DFT results

HSE06 (partly with r2SCAN force constants) + T-matrix and Boltzmann transport gives the Mn_Mg defect in magnesium oxide (defect density 1e20 cm-3, +2 charge state, 3 unpaired spins, electron-phonon scattering not included) (remark: the same calculation in r2SCAN missed its lab check on dopants that give free carriers; the defect's scattering is probably a little low; leaves out scattering by the defect's spin or reorientation) a lattice thermal conductivity κL at room temperature for a boundary mean free path of 20 nm of 17.0 W m⁻¹ K⁻¹, a lattice thermal conductivity κL at room temperature for a boundary mean free path of 100 nm of 27.0 W m⁻¹ K⁻¹ and a lattice thermal conductivity κL at room temperature for a boundary mean free path of 1000 nm of 36.7 W m⁻¹ K⁻¹.